DFT results

r2SCAN gives LiC<sub>2</sub>O<sub>2</sub> in C2/m, no. 12 a rigidity modulus of 16.2 GPa, a tensile modulus of 43.5 GPa, a Poisson coefficient of 0.34, a crystal density of 1.91 g/cc, a bulk modulus (K) of 35.2 GPa and a universal anisotropy index A^U of 9.2. r²SCAN+U+rVV10 predicts that Ba<sub>2</sub>CoCl<sub>6</sub> in P2<sub>1</sub>/c, no. 14 has an E<sub>form</sub> of -2.32 eV atom⁻¹. r²SCAN+rVV10 predicts that ordered In<sub>1.5</sub>Ga<sub>0.5</sub>Bi in Pmc2<sub>1</sub>, no. 26 has a DOS at E<sub>F</sub> with SOC of 0.35 per eV per atom. r2SCAN gives Tl2ZrF6 in P42/mnm a nearest-neighbour Zr–F distance of 2.02 angstrom and a nearest-neighbour Tl–F distance of 2.67 angstrom. r2SCAN predicts that PtIr5S8 in F-43m has an absorption cross section per particle volume (C<sub>abs</sub>/V) for a small sphere immersed in water, 400 to 700 nm of 11 μm²/μm³ and an absorption cross section per particle volume (C<sub>abs</sub>/V) for a small sphere immersed in water, 700 to 1350 nm of 12 μm²/μm³. r2SCAN predicts that ZrNb2Sb in Cmcm has a V<sub>zz</sub>(Zr) of -5.39 ×10²¹ V/m², an EFG asymmetry (Zr) of 0.58, an absolute value of the nuclear quadrupole coupling constant of zirconium of 23.0 MHz, a highest Zr NQR frequency of 6.51 MHz, a V<sub>zz</sub>(Sb) of -1.32 ×10²¹ V/m² and an EFG asymmetry (Sb) of 0.89. r²SCAN+rVV10 gives SnBS3 in P21/c a V/N of 20.9 Å³/atom. r²SCAN+rVV10 predicts that CrTeCl in P3m1, no. 156 has an average Bader charge of Cr of 1.17 e, an average Bader charge of Te of -0.49 e and an average Bader charge of Cl of -0.68 e.